[revPBE] Pd₂Au (No. 63), (001) surface, thickness t = 4.0 Å: WF = 5.02 eV
[BLYP] hexagonal chromium disilicide, (0001) surface, thickness t = 4.2 Å (remark: doubtful): WF = 3.95 eV [experiment: CrSi2 (P6222): work function 3.78 eV]
[LDA] Au (gold), film with its surfaces parallel to the (111) planes, slab thickness of about 12 Å: WF = 5.59 eV
[r²SCAN] Co₃Ni₂ (No. 12), (001) surface, thickness t = 3.9 Å: WF = 4.25 eV